Calculations on the point defect Se(P) in sodium monophosphide (NaP) in P2₁2₁2₁, no. 19 (4a site at (0.15, 0.18, 0.12)) with r2SCAN with HSE06 band edges yield a transition level above valence band (+1/0) of 0.69 eV, a transition level below conduction band (+1/0) of 0.86 eV, a transition level above valence band (0/-1) of 1.10 eV, a transition level below conduction band (0/-1) of 0.45 eV, a transition level above valence band (-1/-2) of 1.41 eV and a transition level below conduction band (-1/-2) of 0.14 eV. Calculations on the point defect Mg(Ga) in gallium aluminum nitride GaAl₂N₃ in Cc, no. 9 with DD-RSH-CAM (remark: further charges may be stable) yield a transition level above valence band (0/-1) of 1.22 eV and a transition level below conduction band (0/-1) of 4.12 eV. With r2SCAN+rVV10 with HSE06 band edges, we obtain for Tm on K's site in K3AlAs2 in P-1 (site 2i at 0.46 0.42 0.31) (remark: further charges may be stable; 4f levels left out) a transition level above valence band (+2/+1) of 0.64 eV, a transition level below conduction band (+2/+1) of 0.52 eV, a transition level above valence band (+1/0) of 0.89 eV and a transition level below conduction band (+1/0) of 0.27 eV. With DFT-HSE06, we obtain for the point defect Mo(In) in indium molybdenum oxide In₆MoO₁₂ in R3̄, no. 148 (remark: further charges may be stable) a transition level above valence band (+3/+2) of 2.64 eV, a transition level below conduction band (+3/+2) of 1.03 eV, a transition level above valence band (+2/0) of 3.07 eV and a transition level below conduction band (+2/0) of 0.60 eV.